DFT results

- SnCl2F2 (I4/mmm), (001) surface, against: InP: band alignment (HSE06, as a correction to r²SCAN+rVV10) barrier for electrons from InP by HSE06 -1.00 eV, barrier for holes from InP by HSE06 3.55 eV, limiting barrier from InP by HSE06 -1.00 eV
- ScAlO3 (R3c), (11-20) surface, against: InP: band alignment (HSE06, as a correction to r²SCAN) barrier for electrons from InP by HSE06 2.83 eV, barrier for holes from InP by HSE06 2.47 eV, limiting barrier from InP by HSE06 2.47 eV